When missing O atom with 2 F atoms added, near the boundary of amorphous HfO2 on amorphous InGaZn4O7 (1.0 Å into the a-HfO2 from interface 1) is calculated with DFT-r2SCAN (remark: one site in one model; the defect moves or rebonds away from this site; a lower structure may be missing; not checked against measurements), the dissociation energy into 2 separate interstitial F atoms 4.1 Å into amorphous HfO2 (positive if bound), Fermi level at the valence band maximum of amorphous InGaZn4O7 is 0.27 eV.